DFT results

CHC(CF$_{3}$)O* → CC(CF$_{3}$)O* + H* on Rh(211)
functional: rev-vdW-DF2
remark: not checked against measurements
reaction energy (each species adsorbed separately): -0.62 eV

gas-phase reaction MoOF4 + Si(NH2)(OSiH3)3 → Mo(OSi(OSiH3)3)(NH2)F4, second reactant: a molecular model of an amino group on oxide; surface modeled: silicon oxynitride
functional: r2SCAN-D4//ωB97X-D3(BJ)
remark: not checked against measurements
activation enthalpy at 298 K (from separated reactants, singlet path): 66.6 kJ/mol

AlBrCl adsorbate on γ-phase TiAl(110) with Al termination
functional: r2SCAN+rVV10//rev-vdW-DF2
remark: the same calculation in rev-vdW-DF2 missed its lab check; the slab's lower magnetic state isn't used
formation energy (against Al(s), HBr(g), HCl(g) and H2(g)): -3.76 eV

adsorbed NbI$_{3}$ on Si-terminated NbSi$_{2}$(10-12)
functional: r2SCAN+rVV10//rev-vdW-DF2
remark: the same calculation in rev-vdW-DF2 missed its lab check; the surface itself rearranges
adsorption energy (negative if bound): -5.14 eV
formation energy (against Nb(s), HI(g) and H2(g)): -5.75 eV

FeB-type titanium monosilicide in #62, r2SCAN-relaxed structure, b < c < a
functional: LAK + Boltzmann transport with a constant mean free path
remark: not checked against measurements
transverse orbital magnetoresistance Δρ/ρ (averaged over three axes, with field times mean free path at 100 T nm): 4.5 %
transverse orbital magnetoresistance Δρ/ρ (averaged over three axes, with field times mean free path at 1000 T nm): 130 %
longitudinal orbital magnetoresistance Δρ/ρ (averaged over three axes, with field times mean free path at 100 T nm): 1.9 %
longitudinal orbital magnetoresistance Δρ/ρ (averaged over three axes, with field times mean free path at 1000 T nm): 36 %

a-In–Ga–Zn–O with cation ratio In:Ga:Zn = 3:1:2, O atom (bonded to 2 In and 1 Ga at 1.88 to 2.13 Å), pristine, quenched model 7
functional: r2SCAN with semicore states
remark: such values missed their lab check; a learned potential made the glass
quadrupole coupling C_Q of ¹⁷O: 3.31 MHz

InGaZnO$_{4}$ (amorphous), reaction In-O + H2O → In-OH + H-O of one molecule with one In-O bond, at one 2.12 Å bond picked for a low transition state, with the attacked In bonded to 6 O, and the leaving O to 1 Zn and 2 In at angles of 116° and 138° to the bond, with the molecule beside it, before it reacts
functional: r2SCAN+rVV10
remark: a learned potential made the glass; other bonds change too
Bader charge of the attacked In: 1.94 e
Bader charge of the leaving O: -1.27 e
Bader charge of the molecule's O: -1.33 e
Bader charge of the transferred H: 0.65 e

ruthenium adatom on a (211)-oriented, Ru/Si-terminated surface of CsCl-structure RuSi, bulk-terminated surface
functional: r²SCAN
remark: not checked against measurements; its lowest form is Ru on Si's site plus Si adatom; may include the magnetism of the slab's underside; uses lower magnetic states in which it wasn't relaxed; this ideal face wouldn't be stable in equilibrium
effective formation energy (against the bulk, stoichiometric crystal at 300 °C): 2.07 eV